Calculated properties

PbCdSeTe (R3m), substitutional arsenic on the tellurium site (AsTe), 1 in 7
functional: r2SCAN meta-GGA
substitution energy: 1.78 eV

RbTlBr3 (R-3), Sn substituting for Tl (site 1 of 2), 1 in 6
functional: DFT-LDA
remark: doubtful: it includes the strain energy of another functional's geometry
substitution energy: -0.47 eV

YSc6InN8 (C2/m), O substituting for N (next to 4 Sc and 2 Y), 1 in 16
functional: SevenNet-0+D3(BJ) (machine-learned potential)
substitution energy: -2.99 eV

AgSn5 (Fmmm), Cd substituting for Ag, 1 in 4
functional: r2SCAN meta-GGA
substitution energy: 0.01 eV